First-principles data

1. SnGe2 (tin germanide) (C2/m, No. 12): DFT (PBEsol) D(E) averaged from about 0.2 eV below to about 0.2 eV above EF 0.053 states/eV per atom